Compound; Symmetry; Case; Functional; Remark; Result
ScBiS3; P-1; -; B3PW91; -; calculated energy gap 2.63 eV
BaSr2Lu2O6; I4/mmm; -; WC; doubtful: it includes the strain energy of another functional's geometry; formation energy per atom -3.17 eV per atom
Rb2TlAuH6; Fm-3m; -; PET-MAD-S 1.6 (machine-learned potential); -; K_0 25 GPa
AgHgPS4; I-4; -; BEEF-vdW; -; m_e* 0.26 m_0
Ba4Ru2SO7; C2/m; -; HSE06; -; V/N 16.3 A^3/atom
MnIr2Al3; P4/mmm; ε_biax = -2.4% in the (110) plane; rMS-RPBEl; -; "near-Fermi-level density of states (DOS, window half-width ≈ 0.2 eV) 0.297 states/eV per atom; spin polarisation near the Fermi level -65.87 %; maximum local spin moment 1.593 μB"
ordered GeSe0.25Te0.75; Cm; strained +5.4% in shear between [010] and [001]; HSE06; -; "average nearest-neighbor distance ⟨d_NN⟩ 2.706 angstrom; d_min(Te–first shell) 2.779 angstrom; maximum distance from Te to its first-shell neighbors 3.451 angstrom"
V9MoW; Cm; at a pressure of 1.5 GPa; r2SCAN; -; "maximum distance from W to its first-shell neighbors 3.055 angstrom; volume change -0.695 %"
RbNaPb2Bi2; P3m1; -; PBEsol; -; softest optical mode frequency at q = 0 (negative if unstable) 25.09 1/cm
WCu7; Fm-3m; at the lattice parameters of WRh7; r2SCAN; doubtful; "near-Fermi-level density of states (DOS, window half-width ≈ 0.2 eV) 0.385 states/eV per atom; maximum local spin moment 1.717 μB"
InGaAlTe4; P-4; P-4 order with 67% unlike pairs; vdW-DF2; doubtful: it includes the strain energy of another functional's geometry; energy difference ΔE with respect to the I-4 ordered configuration -16.66 meV per atom
IrPt; Pm-3m; -; rev-vdW-DF2; doubtful: it includes the strain energy of another functional's geometry; structural energy difference relative to the I41/amd form 326.9 meV per atom